First-principles data

crystal, space group, system, functional, remark, result
wurtzite magnesium selenide, P63mc, -, PBEsol, -, volume 26.2 Å³/atom
BaCa2Mg6Sb6, P-31m, -, PBEsol, -, energy of formation -0.73 eV/atom
LaAlGa2, P-3m1, -, HSE06, -, volume 23.4 Å³/atom
LuYO3, P21/m, using the LaYO3 cell parameters, N12, -, theoretical band gap 3.37 eV
tetragonal silicon(IV) sulfide, I-42d, biaxially strained by +1.6% in the (001) plane, evGW0@r2SCAN, -, theoretical smallest direct gap 5.027 eV
TiWS2Te2, P-6m2, -, r2SCAN+rVV10, -, largest spin moment on one atom 0.099 μB
Bi4As2Se3, P-3m1, -, SevenNet-l3i5+D3(BJ) (machine-learned potential), -, volume 27.2 Å³/atom
Au5Sn, R32, "[0001] axis strained by +1.5%, remaining dimensions unchanged", PBEsol, "doubtful: the k-mesh, or the interpolation on it, may be too coarse", "energy relative to the unstrained cell 2.471 meV/atom; uniaxial stress, positive in tension 2.931 GPa"